An O atom (bonded to 1 In, 1 Ga and 1 Zn; 3.94 Å from the defect) at interstitial H (charge -1; as a hydroxyl; nearest metals In at 2.6 Å, In at 2.6 Å, Ga at 2.7 Å, Ga at 2.8 Å and Ga at 3.0 Å) in amorphous In-Ga-Zn oxide (In:Ga:Zn = 1:2:1) was studied in r²SCAN (remark: such values missed their lab check; a learned potential made the glass; metals trap two of the electrons, and in HSE06 such forms are almost never as stable as charge +1; includes a lasting rearrangement of the glass), where its electric quadrupole coupling constant C_Q of the O-17 nucleus equals -4.65 MHz and its electric field gradient asymmetry parameter equals 0.63.